Computed values

ωB97M(2) with measured sublimation enthalpies gives the reaction W(C6H6)2(g) + 6 O2(g) → W(s) + 12 CO(g) + 6 H2(g) (remark: the same calculation in ωB97M-V missed its lab check) a ΔH(298 K) of reaction of -16.61 eV.
harmonic transition-state theory on RPBE//rev-vdW-DF2 predicts that the reaction Ir(C2H4)2(acac)* → Ir(C2H4)2* + acac* on Ir(111) precovered with 11.2 Al per nm² (1.61 nm² cell, acac: acetylacetonate) (remark: the surface itself rearranges; an adsorbed state may be short-lived; the search may have missed a lower arrangement of the layer; DFT didn't follow the whole path; may be too fast, as any rise to the separated fragments isn't counted) has a base-10 logarithm of the forward reaction rate constant in s⁻¹ at 200 °C of 11.0, a base-10 logarithm of the forward reaction rate constant in s⁻¹ at 300 °C of 11.5 and a base-10 logarithm of the forward reaction rate constant in s⁻¹ at 400 °C of 11.8.
rev-vdW-DF2 gives adsorbed SiH$_{3}$N(CH$_{3}$)$_{2}$ on the Ni-terminated δ-phase Ni$_{2}$Si(100) slab (lattice parameters b < a < c) with a preadsorbed CO coverage of 5.7 nm⁻² (1.05 nm² of surface per periodic cell) (remark: this method missed its lab check on clean surfaces; the layer rearranges into a higher form than its reference, and a lower one may exist; an adsorbed state may be short-lived; it may split as it lands) an energy of adsorption (negative = exothermic) of -1.59 eV and a shift in adsorption energy vs. the clean surface (positive if weaker) of 0.67 eV.
r2SCAN+rVV10 predicts that a gain peak (mostly the wag of NH2 bonded to N and Rh) in the infrared difference spectrum (after less before, reacting groups only, field normal to the surface, 20 cm-1 line width) of the step N2H4 → NHNH2* + H* (N2H4 dissociates at a bond to H) on bare rhodium (111) substrate (cell covering 1.0 square nanometres) (remark: not checked against measurements; the product may have lower forms) has a per-cell gain in infrared absorption intensity, given as that of one equally tall line of 24 km/mol.
r2SCAN ΔSCF gives a vacancy–hydrogen defect pair (Vac$_\text{O}$–H$_\text{i}$) in bromellite (BeO) (charge +1, atom: Be with 3 O at 1.58 Å, 1.9 Å from the defect) (remark: such values missed their lab check, which had only other elements; the H fills the vacancy; functionals differ on Be's initial-state shifts) an initial-state Be 1s binding-energy shift with respect to the pristine crystal of 1.07 eV and a ΔE$_{B}$(Be 1s) due to final-state effects (vs. the pristine host) of 0.03 eV.
HSE06 on r2SCAN geometries predicts that an H atom (neighbours Ga at 1.60 Å (which has 4 O); nearest O at 2.52 and 2.60 Å) at interstitial H (charge -1; as H on metal; nearest metals Ga at 1.6 Å, Ga at 2.3 Å, Ga at 3.0 Å, Ga at 3.1 Å and Ga at 3.2 Å) in amorphous Ga2O3 (remark: such values missed their lab check, which had only other elements; a learned potential made the glass; usually not the lowest form at this charge) has a C_Q (e²qQ/h) of ²H of 0.073 MHz and a quadrupolar asymmetry of 0.09.
optB86b-vdW gives a 6-layer stack of MoS2 in AbA BcB AbA BcB CaC AbA stacking (sites lettered from the bottom, anions in capitals) (remark: not checked against measurements) a unit-cell parameter frozen at the single-layer value of 3.161 Å, a potential step (top vacuum minus bottom vacuum) of -178.0 mV and a 2D electric polarization along the upward surface normal of -1.576 pC/m.
HSE06 ΔSCF on r2SCAN geometries gives a Zn atom (with a share of the trapped electrons; neighbours O at 1.89, 1.90 and 2.01 Å; nearest metal In at 2.73 Å; 2.32 Å from the defect) at interstitial H (charge -1; as a hydroxyl; nearest metals Zn at 2.3 Å, Zn at 2.4 Å, Zn at 2.7 Å, In at 2.7 Å and In at 3.0 Å) in amorphous In-Zn oxide (In:Zn = 2:1) (remark: not checked against measurements; a learned potential made the glass; it may ionize in a larger cell; metals trap two of the electrons, and in HSE06 such forms are almost never as stable as charge +1; without the cell's charged background, about 0.2 eV higher per unit of positive charge) a Zn 2p binding energy relative to the average for zinc in the defect-free film of -0.62 eV.
DFT (r2SCAN) gives C on N's site next to C on N's site in wurtzite AlN in P63mc (charge 0, atom: C with 4 Al at 1.94 to 2.13 Å, part of the defect) a C Bader charge q (ground state) of -2.33 e.
r2SCAN on r2SCAN+rVV10 geometries gives an unsupported (110) slab of rutile TiO$_{2}$ (space group P42/mnm) containing 6 cation layers (2×1, bare, 1 Ce for Ti per cell (38 Å²), dopants in the topmost cation layer) (remark: the same calculation in r2SCAN+rVV10 missed its lab check) an E(Ce at site) − E(Ce at mid-film), negative if favorable of -0.734 eV per Ce.
r2SCAN on r2SCAN+rVV10 geometries predicts that a surface Ta atom (bonded to 5 N, and to O of the adsorbate; 0.2 Å below the adsorbate-free surface's top heavy atom) beside intact adsorbed MoOCl4 on structurally distorted (100)-oriented cubic TaN with a bare surface (at a coverage of 0.65/nm²) (remark: the thin slab distorts; the surface is metastable, as it has a lower form; partly dissociated, with a bond stretched by over 18%; at best metastable, as a reacted form is lower) has a ground-state QTAIM charge of Ta of 2.14 e and a net Bader charge of the core-ionized tantalum atom, core-hole charge included of 1.76 e.
binary-encounter-Bethe (BEB) theory on G0W0 levels//ωB97X-D3(BJ) predicts that gaseous CrOBr (name: bromooxochromium) (remark: not checked against measurements) has a total electron-impact ionization cross section Q$_{ion}$(10 eV) of 0.0197 Å², a total electron-impact ionization cross section Q$_{ion}$(12 eV) of 0.376 Å², a total electron-impact ionization cross section Q$_{ion}$(15 eV) of 1.71 Å², a total electron-impact ionization cross section Q$_{ion}$(20 eV) of 3.81 Å², a total electron-impact ionization cross section Q$_{ion}$(30 eV) of 6.46 Å² and a total electron-impact ionization cross section Q$_{ion}$(50 eV) of 8.62 Å².
HSE06 on r2SCAN geometries gives Ge_N-doped cubic BN (F-43m) at 3.12% N-site occupancy (2.7×10^21 cm^-3) (periodic impurity array (q = 0), undoped r2SCAN latt. params., site sym. 3m, w/o SOC) (remark: not checked against measurements; another form is close in energy, and other methods may prefer it) a M$_{tot}$ per dopant of 1 μ_B, a local spin moment m_Ge of 0.30 μ_B and a magnetic moment on the ligands of Ge of 0.28 μ_B.
DFT (r2SCAN) predicts that a metal with a share of the trapped electrons at an O vacancy (charge 0) in In-Ga-Zn oxide (amorphous, 3:2:1 metal atomic ratio) (remark: such values missed their lab check, which had only other elements; a learned potential made the glass; some sites may ionize in a larger cell; some sites aren't minima in HSE06; some sites include a lasting rearrangement of the glass) has an average absolute ¹¹⁵In quadrupole coupling constant C_Q over 28 sites occupied by In of 216 MHz, a smallest ¹¹⁵In NMR quadrupolar coupling magnitude C_Q among 28 sites where the atom in question is indium of 87 MHz, a ¹¹⁵In quadrupole coupling e²qQ/h (C_Q), largest magnitude among 28 sites occupied by In of 386 MHz, a 1σ dispersion in the magnitude of C_Q (e²qQ/h) for ¹¹⁵In over 28 indium sites of 79 MHz, a site-averaged magnitude of C_Q for ¹¹⁵In coordinated to 3 O (5 sites) of 303 MHz and a site-averaged magnitude of C_Q for ¹¹⁵In coordinated to 4 O (14 sites) of 203 MHz.
DFT (r2SCAN) gives interstitial carbon close to the interface of nitridated SiO$_{2}$ on the polar faces of 4H-SiC (0.6 Å into the amorphous SiO2 from interface 2, the C face, (000-1), of 4H-SiC against nitrided SiO2, bonded to 1 C + 1 O at charge +2, bonded to 1 C + 1 O + 1 Si at charge -2) (remark: one site in one model; one charge is only metastable; includes a wider rearrangement of the stack; the defect moves or rebonds away from this site; the same calculation in HSE06 missed its lab check) an ε(0/-1) − E$_{VBM}$, 4H-SiC of 2.68 eV and an ε(-1/-2) − E$_{VBM}$, 4H-SiC of 3.64 eV.
PBE0-D3(BJ)/SMD//B3LYP-D4 gives the aqueous cleavage of the Si-O bond of Si(OH)F2-OSiH3 (a cluster model of SiO2) by acid hydrolysis with H3O⁺ (4 further explicit waters, etchant at 1 mol/L, associative path) (remark: this method missed its lab check; probably too high, as the hydronium must stay beside the bond) a Gibbs free energy of the product complex relative to the separated reactants at 25 °C of 33.9 kJ mol⁻¹.